{"formula": "ordered Hg0.125Cd0.875Te", "sg": "F-43m", "xc": "r2SCAN+rVV10", "volume [Å³/atom]": 35}
{"formula": "In8Ba8O19", "sg": "Cm", "case": "temperature: 300", "xc": "HSE06 hybrid DFT", "lattice thermal conductivity in its best direction at 300 K by the Boltzmann equation in HSE06 [W/(m K)]": 1.88, "mean lattice thermal conductivity with one isotope of each element at 300 K by the Boltzmann equation in HSE06 [W/(m K)]": 1.70, "share of the heat-carrying phonons' scattering that is by four-phonon collisions at 300 K by the Boltzmann equation in HSE06 [%]": 11.9, "free path beyond which half of the heat is carried at 300 K by the Boltzmann equation in HSE06 [nm]": 33.4, "lattice thermal conductivity along a at 300 K by the Boltzmann equation in HSE06 [W/(m K)]": 1.79, "lattice thermal conductivity along b at 300 K by the Boltzmann equation in HSE06 [W/(m K)]": 1.52}